Calculated properties

the reaction Ru(PhEt)(chd)* → Ru(cyclo[CH2CHCHCHCHCH])(PhEt)* + H* on Ru(10-15) precovered with 5.9 O per nm², 1.69 nm² cell, PhEt: ethylbenzene, chd: 1,3-cyclohexadiene | harmonic transition-state theory on r²SCAN+rVV10//rev-vdW-DF2 (remark: the same calculation in rev-vdW-DF2 missed its lab check on clean surfaces' barriers; the layer rearranges into a higher form than its reference, and a lower one may exist; the search may have missed a lower arrangement of the layer; may be too fast, as any rise to the separated fragments isn't counted) | log10 of the reactive sticking coefficient at 300 °C, neglecting site blocking by the layer 0.0